{"formula": "NiAlSb", "sg": "P-3m1", "xc": "r²SCAN+rVV10", "mass density [g/cm³]": 6.31, "energy relative to competing phases [meV/atom]": 31, "atomization energy per atom [eV atom⁻¹]": 4.23, "total DOS at the Fermi energy [per eV per atom]": 0.36}
{"formula": "triclinic Au4S", "sg": "#2", "xc": "r²SCAN+rVV10", "mass density [g/cm³]": 14.25, "energy relative to competing phases [meV/atom]": 41, "atomization energy per atom [eV atom⁻¹]": 3.66, "total DOS at the Fermi energy [per eV per atom]": 0.19}
{"formula": "tetragonal FeCrN2", "sg": "#122", "xc": "r2SCAN", "mass density [g/cm³]": 5.21, "energy relative to competing phases [meV/atom]": 71, "atomization energy per atom [eV atom⁻¹]": 4.87, "total DOS at the Fermi energy [per eV per atom]": 0.28}
{"formula": "monoclinic AlSbO3S", "sg": "#14", "xc": "r²SCAN+rVV10", "mass density [g/cm³]": 4.86, "energy relative to competing phases [meV/atom]": 157, "atomization energy per atom [eV atom⁻¹]": 4.92}
{"formula": "orthorhombic SrNi5Si2P", "sg": "#63", "xc": "r2SCAN", "mass density [g/cm³]": 6.27, "atomization energy per atom [eV atom⁻¹]": 4.85, "total DOS at the Fermi energy [per eV per atom]": 0.415}
{"formula": "orthorhombic PbAuInO5", "sg": "#68", "xc": "r²SCAN+rVV10", "mass density [g/cm³]": 10.31, "energy relative to competing phases [meV/atom]": 58, "atomization energy per atom [eV atom⁻¹]": 3.99, "total DOS at the Fermi energy [per eV per atom]": 0.07}
{"formula": "orthorhombic Mn2VS3", "sg": "#57", "xc": "r²SCAN+rVV10", "mass density [g/cm³]": 4.35, "energy relative to competing phases [meV/atom]": 3, "atomization energy per atom [eV atom⁻¹]": 4.69}
{"formula": "orthorhombic RbKAgBi", "sg": "#40", "xc": "r²SCAN+rVV10", "mass density [g/cm³]": 4.99, "energy relative to competing phases [meV/atom]": 5, "atomization energy per atom [eV atom⁻¹]": 2.25}
{"formula": "rhombohedral AgSbTe3", "sg": "#160", "xc": "r²SCAN+rVV10", "mass density [g/cm³]": 6.82, "energy relative to competing phases [meV/atom]": 36, "atomization energy per atom [eV atom⁻¹]": 2.75}
{"formula": "tetragonal ThFe4Al8", "sg": "#139", "xc": "r2SCAN", "mass density [g/cm³]": 5.71, "energy relative to competing phases [meV/atom]": -36, "atomization energy per atom [eV atom⁻¹]": 4.46, "total DOS at the Fermi energy [per eV per atom]": 0.48}
{"formula": "tetragonal BaScCo3", "sg": "#129", "xc": "r2SCAN", "mass density [g/cm³]": 5.05, "energy relative to competing phases [meV/atom]": 233, "atomization energy per atom [eV atom⁻¹]": 3.98, "total DOS at the Fermi energy [per eV per atom]": 0.32}
{"formula": "Nb8Si", "sg": "Immm", "xc": "r2SCAN", "mass density [g/cm³]": 8.11, "energy relative to competing phases [meV/atom]": 8, "atomization energy per atom [eV atom⁻¹]": 6.45, "total DOS at the Fermi energy [per eV per atom]": 0.94}